First-principles data

## a-Si:H with 10 at.% H (H12Si108 model), reaction Si-Si + H2S → Si-SH + H-Si of one molecule with one Si-Si bond, at one 2.45 Å bond picked for a low product, with the attacked Si bonded to 1 H and 3 Si, and the leaving Si to 4 Si at angles of 109°, 119° and 122° to the bond
r2SCAN+rVV10 results
remark: a learned potential made the glass; some cells of the glass have a lower form; includes a settling of the glass itself
zero-point correction to the reaction energy (from the free gas and the empty glass): 0.06 eV

## alpha-Al2O3(1-102) bearing 4.1 terminal OH/nm² and 4.1 bridging OH/nm², etch step *Al + *OH + HCl(g) + H2O(g) → *Al-Cl + H2O(g) + H2O(g) (HCl turning OH into H2O, with H2O as the proton's relay), 1.22 nm² supercell
r2SCAN+rVV10 results
remark: the path is probably at a poor site
zero-point correction to the reaction energy (from the separated reactants to the separated products): 0.05 eV

## α-quartz SiO2(0001) with 9.7 geminal silanols per nm², etch step (*O)2Si(OH)2 + HCl(g) + H2O(g) → (*O)2SiCl(OH) + H2O(g) + H2O(g) (HCl replacing OH, with H2O as the proton's relay), 1.44 nm² cell
r2SCAN+rVV10 results
zero-point correction to the reaction energy (from the separated reactants to the separated products): 0.03 eV

## InF3(01-12), ligand transfer F* + TiCl4 → Cl* + TiFCl3, which hands Cl to a top In atom (originally bonded to 6 F; already with 2 Cl in place of as many F), 1.17 nm² cell
r2SCAN+rVV10 results
remark: the ligand ends on another atom
zero-point correction to the reaction energy (from the separated reactants to the separated products): 0.00 eV

## 2×1 reconstruction of the clean Ge(001) surface, reaction SiH4(g) → SiH3* + H* (dissociative adsorption; SiH3 goes to the Ge atom and H to the B atom) at the two atoms of one dimer (bare Ge and bare B), surface cell area 2.56 nm²
r2SCAN+rVV10 results
zero-point correction to the reaction energy (from the separated reactants to the product): 0.08 eV

## CaMgSi2O6 glass, reaction Ca-O + HF → Ca-F + H-O of one molecule with one Ca-O bond, at one 2.29 Å bond picked for a low transition state, with the attacked Ca bonded to 7 O, and the leaving O to 1 Si, 1 Mg and 1 Ca at angles of 93° and 143° to the bond
r2SCAN+rVV10 results
remark: a learned potential made the glass; other bonds change too; the molecule falls apart with no barrier; includes a lasting rearrangement of the glass
zero-point correction to the reaction energy (from the free gas and the empty glass): 0.09 eV

## GeS2 glass, reaction Ge-S + HBr → Ge-Br + H-S of one molecule with one Ge-S bond, at a typical Ge–S–Ge linkage of 98°, breaking bond 2.21 Å, target Ge bonded to 4 S, leaving S to 2 Ge
r2SCAN+rVV10 results
remark: a learned potential made the glass; other bonds change too
zero-point correction to the reaction energy (from the free gas and the empty glass): 0.07 eV